Computed values

| compound | symmetry | functional | smallest vertical gap relative to the band gap Eg, both from DD-r2SCANH [eV] |
|---|---|---|---|
| Sc₂Se₃ | Pnma, no. 62 | DD-r2SCANH with spin-orbit coupling | 0.24 |
| LiNb₃O₈ | P2₁/c, no. 14 | DD-r2SCANH with spin-orbit coupling | 0.05 |
| K2C2O4 | Pbam | DD-r2SCANH | 0.00 |
| Ba₃Sc₂WO₉ | P3̄m1, no. 164 | DD-r2SCANH with spin-orbit coupling | 0.07 |
| Mg₆TiO₈ | Fm3̄m, no. 225 | DD-r2SCANH | 0.03 |
| Ba4Nb2O9 | P-3c1 | DD-r2SCANH with spin-orbit coupling | 0.00 |
| CaBe₂As₂ | P3̄m1, no. 164 | DD-r2SCANH with spin-orbit coupling | 0.81 |
| β-FeSi₂ | - | DD-r2SCANH | 0.07 |
| HfSnS₃ | Pnma, no. 62 | DD-r2SCANH with spin-orbit coupling | 0.02 |
| Sr2YSbO6 | P21/c | DD-r2SCANH with spin-orbit coupling | 0.07 |
| La2ZnO4 | Cmce | DD-r2SCANH with spin-orbit coupling | 0.00 |
| CsSnS₃ | P1̄, no. 2 | DD-r2SCANH with spin-orbit coupling | 0.04 |
| CdSeO₃ | Pnma, no. 62 | DD-r2SCANH with spin-orbit coupling | 0.15 |
| Ti2O(PO4)2 | C2/m | DD-r2SCANH | 0.11 |
| CaMg₂F₆ | C2/m, no. 12 | DD-r2SCANH | 0.00 |
| chalcopyrite AgGaTe₂ | - | DD-r2SCANH with spin-orbit coupling | 0.00 |